HfO2 (Pca21), N on O's site, on the O site with 3 Hf neighbours at a mean 2.10 Å, net spin 0 μB at charge +1 and 1 μB at charge 0 by HISS (remark: a lower electronic state was found; the carrier changes its orbital on the way; one vibration describes it poorly; from an extrapolated curve; such barriers missed their lab check, and real ones can be far lower) => height of the crossing point above the initial-state minimum in the configuration coordinate diagram, electron capture at q = +1 0.01 eV